the gas-phase dissociative electron attachment e⁻ + SiH2(PH3) → SiH(PH3) + H⁻ by ωB97M-V//ωB97X-D3(BJ) (remark: not checked against measurements) → thermochemical threshold at 0 K 2.48 eV
4H-carborundum, S atom occupying a Si lattice site, 4H, q = 0, Si site (4 × C at 1.88–1.89 Å) by r2SCAN → average Bader charge of 3 C atoms 1.8 Å from the defect center -1.95 e, Bader effective charge of an individual C atom at a distance of 2.5 Å from the defect center -2.58 e, average Bader charge of 3 Si atoms 2.9 Å from the defect center 2.75 e, average Bader charge of 6 Si atoms 3.1 Å from the defect center 2.72 e, Bader effective charge of an individual C atom at a distance of 3.2 Å from the defect center -2.72 e, average Bader charge of 3 Si atoms 3.3 Å from the defect center 2.76 e
ScAl7N8 [Cm], O atom occupying a N lattice site, ordered alloy, 2a site coordinated by 3 Al and 1 Sc at an average distance of 1.92 Å by DD-RSH-CAM (remark: a lower state may be missing; a charge may not be stable; this method missed its lab check on levels) → zero-phonon transition energy for hole capture by the q = 0 defect 5.35 eV, structural relaxation energy after a defect of charge 0 captures a hole 1.25 eV, mean phonon energy ħω for hole capture at q = 0 72 meV, lower bound on the electron–phonon coupling strength (Huang–Rhys S) for hole capture at defect charge 0 17.4, classical activation barrier to radiationless hole capture at a centre of charge 0 3.34 eV, E_em (radiative h⁺ capture, initial charge 0) 4.09 eV
CH3* → CH2* + H* on CH3-precovered Mo(110) (5.3 CH3/nm²), A = 1.12 nm² by r2SCAN+rVV10//rev-vdW-DF2 (remark: the same calculation in rev-vdW-DF2 missed its lab check on clean surfaces' barriers) → activation energy from the adsorbed reactant 0.54 eV, coverage-induced shift of the transition-state energy from its clean-surface value, both relative to the gas phase 0.69 eV
otherwise H-terminated Si(001)-(2×1), reaction SiH3CH3(g) → SiH3* + CH3* (dissociative adsorption) at the two atoms of one dimer (bare Si and bare Si), surface supercell of 2.36 nm² by rev-vdW-DF2//r2SCAN+rVV10 (remark: not checked against measurements) → adsorption energy of the reactant before it reacts (negative values mean binding) -0.46 eV, energy change on going from the separated reactants to the product -2.18 eV
reaction Ni(CH3N(CH2)CH2CH(CH3)O)(dmap)* → Ni(dmap)* + CH3N(CH2)CH2CH(CH3)O* on Ni-terminated δ-Ni2Si(100) (axes b < a < c), dmap: 1-dimethylamino-2-propoxide by RPBE//rev-vdW-DF2 (remark: this method puts whole depositions too far uphill) → reaction energy with each species adsorbed separately -1.38 eV
hexagonal gallium mononitride, K atom occupying a Ga lattice site, overall spin moment 1 μB when the defect charge is +1, 2 μB when it is 0 by HSE06 (remark: the spin is unsure; may be a broken-symmetry spin state; such values missed their lab check) → reorganisation energy λ for q = +1, starting at the q = 0 equilibrium geometry 0.60 eV, Huang–Rhys factor on the q = +1 potential energy surface, starting from the q = 0 structure 16, effective mode energy in charge state +1, one-dimensional +1/0 configuration coordinate 31 meV, reorganisation energy λ for q = 0, starting at the q = +1 equilibrium geometry 0.57 eV, Huang–Rhys factor on the q = 0 potential energy surface, starting from the q = +1 structure 15, effective mode energy in charge state 0, one-dimensional +1/0 configuration coordinate 33 meV
tetragonal germanium(IV) oxide, F atom occupying an O lattice site neighboring a vacant Ge site, charge -2, spin 1/2, about Cs symmetry, nucleus: F with 2 Ge at 1.90 to 1.91 Å, part of the defect, 3.97 Å from the atom with the most spin by HSE06 → spin density integrated over the atom's Voronoi cell 0.000 electrons
Al-doped polar orthorhombic Hf0.5Zr0.5O2 (Pca2₁) with Al on 6.25% of cation sites and charge-compensating vacancies on 1.56% of O sites, film constrained in plane to the (111) net of the polar phase, biaxially strained by -2%, own lowest-energy orientation, alloy modeled by one Hf15Zr15Al2O63 SQS by HSE06 on r2SCAN+rVV10 geometries (remark: not checked against measurements; the polar phase is strongly distorted; the best-oriented polar phase is strongly distorted) → energy relative to the polar o-phase (Pca2_1) film 0.0 meV per formula unit
gas-phase dissociation Mo(EtCp)(CO)2 → Mo(CO)2 + EtCp by r2SCAN-D4//ωB97X-D3(BJ) (remark: not checked against measurements; a ground state's spin is unsure) → energy required to break the bond at T = 0 K 4.19 eV
the gas-phase reaction Ga(CF3)Cl2 → Ga(CF3)Cl + Cl by ωB97M-V//PBE0-D3(BJ) (remark: not checked against measurements) → bond dissociation enthalpy at 298 K 409.3 kJ mol⁻¹, free energy change ΔG for the reaction at 298 K, 1 bar 370 kJ mol⁻¹, free energy change ΔG for the reaction at 500 K, 1 bar 343 kJ mol⁻¹, free energy change ΔG for the reaction at 700 K, 1 bar 316 kJ mol⁻¹
(0001) LaF3 surface, top La atom (originally bonded to 9 F) carrying 1 acnac (the surface has 1 F fewer; acnac = 4-iminopent-2-en-2-olate), cell area 1.33 nm² by r2SCAN+rVV10 → Bader net atomic charge (NAC) of La 2.36 e, total ligand charge from Bader analysis -0.69 e, outward displacement Δz of the lanthanum atom 0.13 Å, minimum bond length of the La atom to the surface 2.42 Å, number of surface atoms still bonded to the La atom 8
N vacancy near the heterointerface of Al0.25Ga0.75N grown pseudomorphically on GaN(0001), 4.2 Å inside GaN from its Ga-polar (0001) interface with Al0.25Ga0.75N (interface 1), bonded to 4 Ga by r2SCAN (remark: one site in one model; one charge is only metastable; the same calculation in HSE06 missed its lab check) → +3/+2 CTL relative to the GaN VBM -0.06 eV, +3/+1 CTL relative to the GaN VBM -0.08 eV, +2/+1 CTL relative to the GaN VBM -0.10 eV, +1/0 CTL relative to the GaN VBM 2.44 eV, 0/-1 CTL relative to the GaN VBM 2.59 eV
vacant N site near the boundary between SiO2 and GaN(1-100), 1.8 Å into the GaN from interface 2, at a site bonded to 4 Ga, Fermi level at the VBM of GaN, against N2 molecules by HSE06 (remark: one site in one model; the defect moves or rebonds away from this site; a charge may be bound only by the small cell; not checked against measurements) → E_form(q = +2) -1.11 eV
low-density amorphous structure of InGaZnO4 at 5.53 grams per cubic centimetre, O atom (bonded to 1 In, 1 Ga and 2 Zn; 2.97 Å from the defect) at an O vacancy (charge 0; the missing O was bonded to 3 In and 1 Zn; nearest metals In at 1.7 Å, Zn at 2.0 Å, In at 2.5 Å, In at 2.9 Å and In at 2.9 Å) by HSE06 on r2SCAN geometries (remark: such values missed their lab check; a learned potential made the glass) → ¹⁷O quadrupole coupling C_Q (eQV_zz/h) -3.52 MHz
N at the coherent interface of Ir(111) with Ru(0001), most stable interstitial site, one solute atom per 0.77 nm², matched at 1:1 surface cells, rotated by 0°, Ru strained by 0.5% and 0.5% by r2SCAN (remark: not checked against measurements; an idealized interface, with no sites tried inside the Ru) → E_seg relative to an interstitial site in bulk Ir (negative if bound) -0.74 eV
TiSi2 (titanium disilicide) [Fddd], (110) surface plane, outer planes as cut: Si2/Si2/Ti2/Si2 at depths of 0.0/0.7/1.4/2.1 Å, axes: 4.8 × 8.3 × 8.5 Å by RPBE//rev-vdW-DF2 (remark: not checked against measurements) → surface formation energy (at mid-range chemical potentials) 1.57 J/m2
sapphire (aluminum(III) oxide), vacant O site, charge +1, spin 1/2, about C2 symmetry, nucleus: Al with 5 O at 1.84 to 1.95 Å, with the most spin, mean of 2 alike by HSE06 → ²⁷Al nuclear quadrupole coupling constant (NQCC) 7.29 MHz, EFG asymmetry parameter η 0.30, spin density integrated over the atom's Voronoi cell 0.218 electrons, s-orbital spin population in the atom's PAW sphere 0.016 electrons, atomic p spin population ρ_p (PAW sphere) 0.028 electrons, d-orbital spin population in the atom's PAW sphere 0.010 electrons
TaN(10-11) surface reaction Ta(NH3)I* → Ta(NH2)I* + H* (ε phase, N-terminated slab) by harmonic transition-state theory on optB88-vdW//rev-vdW-DF2 (remark: the same calculation in rev-vdW-DF2 missed its lab check on barriers; the barrier may be too low, as DFT didn't follow the whole path) → log10 of the forward rate constant in s⁻¹ at 200 °C 7.1, log10 of the forward rate constant in s⁻¹ at 300 °C 8.0, log10 of the forward rate constant in s⁻¹ at 400 °C 8.7, log10 of the reverse reaction rate per site in s⁻¹ at unit coverages and 300 °C -4.5
second intermediate in the aqueous cleavage of the Hf-O bond of Hf(OH)3-OAl(OH)2(H2O) (a cluster model of doped or mixed HfO2) by H2O2 (keeping its O-O bond), 3 further explicit waters, etchant at 1 mol/L, a path on which the metal first binds the new group; at this point: with the bond whole and a new group other than water on the metal by B3LYP-D4/C-PCM → r(Hf–O_leaving) 2.233 Å
[Co(C2H4NO2)(H2O)4]⁺ in aqueous solution, octahedral, quartet, ligand bound by 1 O on N and 1 carbonyl O, protonated at amide N; ligand, in any protonation state: acetohydroxamate by ωB97M-V/SMD//B3LYP-D4 with no outer waters → E(HOMO) -8.631 eV, LUMO energy level (E_LUMO, potentially a diffuse state) 0.485 eV, gas-to-solution transfer energy (continuum solvent model) -336.4 kJ mol⁻¹, dipole moment (origin at the center of mass) 8.72 D
(010)-oriented β-Ga2O3 with a hydroxylated surface, 5.8 terminal and 5.8 bridge-bonded OH per nm², reaction O-H* + Zr(NMe2)4 → O-Zr(NMe2)3* + HNMe2 (first ligand exchange), surface supercell of 1.37 nm² by HSE06-D3(BJ)//r2SCAN+rVV10 (remark: not checked against measurements) → E(separated products, best site found) − E(separated reactants) -2.39 eV
a-In–Ga–Zn–O with cation ratio In:Ga:Zn = 1:1:2, Zn atom (bonded to 5 O; 3.33 Å from the defect) at interstitial H (charge +1; as a hydroxyl; nearest metals In at 2.5 Å, In at 2.6 Å, Zn at 2.7 Å, In at 2.8 Å and Zn at 2.8 Å) by LAK on r2SCAN geometries (remark: such values missed their lab check; a learned potential made the glass) → ⁶⁷Zn quadrupolar coupling constant C_Q -5.8 MHz
Ru adatom on free-standing graphene with a divacancy, adsorption site, 70-atom periodic sheet by r2SCAN+rVV10 → vacuum level on the atom's side minus Fermi level 4.16 eV
gas-phase reaction W(CO)5(thf) → W(CO)4(thf) + CO, thf: tetrahydrofuran by ωB97M(2)//PBE0-D3(BJ) (remark: this method missed its lab check) → bond dissociation enthalpy at 298 K 158.8 kJ mol⁻¹
c-diindium trioxide, interstitial Au by DD-RSH-CAM (remark: a lower state may be missing; spin-orbit coupling matters here, and is left out; less sure for a partly filled d or f shell; the carriers may be the host's own; a charge may not be stable; the host's gap may be too wide; this method missed its lab check) → (4+/3+) defect level above the top of the valence band 1.14 eV, (4+/3+) defect level below the bottom of the conduction band 2.53 eV
monoclinic zirconium(IV) oxide, Mn atom occupying a Zr lattice site, lowest-energy configuration for each charge state by HSE06 (remark: the supercell may bias an open shell's anisotropy; not checked against measurements) → change in charged-state formation energy at E_F = VBM, q = -1, hydrostatic ΔV/V = -1.5% -7 meV, change in charged-state formation energy at E_F = VBM, q = -1, hydrostatic ΔV/V = +1.5% 21 meV, formation enthalpy change of the defect in charge state -1 with -2% equibiaxial strain in the (001) plane, Fermi energy at the valence-band edge -43 meV, formation enthalpy change of the defect in charge state -1 with +2% equibiaxial strain in the (001) plane, Fermi energy at the valence-band edge -1 meV, formation energy relative to the unstrained crystal at -1% strain under [100] uniaxial stress, charge -1, Fermi energy at the valence band edge 33 meV, formation energy relative to the unstrained crystal at +1% strain under [100] uniaxial stress, charge -1, Fermi energy at the valence band edge -32 meV
aqueous C4H15N3²⁺, singlet, protonated at amine N ×2; ligand, in any protonation state: diethylenetriamine by ωB97M-V/SMD//B3LYP-D4 with 12 explicit outer waters → average net IAO charge on all outer waters combined 0.19 e
m-hafnium(IV) oxide, Cr atom occupying a Hf lattice site, overall spin moment 2 μB when the defect charge is 0, 3 μB when it is -1 by HSE06 (remark: the host also self-traps holes; such barriers missed their lab check, and real ones can be far lower) → classical hole-capture energy barrier from the crossing of the configuration-coordinate curves, initial charge -1 0.07 eV, Marcus barrier for hole capture in charge state -1 0.03 eV
(0001)-oriented alpha-quartz SiO2 substrate with 9.7 geminal surface hydroxyls per nm², ordered monolayer of the aminosilane C15H35NOSi (O-H* + R-SiMe2(NMe2) → O-SiMe2R* + HNMe2, R = 11-hydroxyundecyl), packing density 3.25 molecules/nm², 2 per supercell by BEEF-vdW on rev-vdW-DF2 geometries (remark: not checked against measurements) → reaction energy per molecule relative to the uncoated surface and gas-phase molecules (negative = favorable) -0.69 eV
the reaction CHNH2* → NH2* + CH* on Al-terminated θ-CuAl2(001) by RPBE//rev-vdW-DF2 (remark: not checked against measurements) → reaction energy with each species adsorbed separately -0.86 eV
gaseous Mo(iPrCp)2H2, name: dihydridobis(isopropylcyclopentadienyl)molybdenum by B2GP-PLYP-D3(BJ)//ωB97X-D3(BJ) (remark: not checked against measurements) → IE_v 6.14 eV, AIE 5.98 eV